Computed values

Task: estimate the DFT-LDA result for Ga3AlN4 (Pm).
Answer: shear modulus 115 GPa and Young's modulus 292 GPa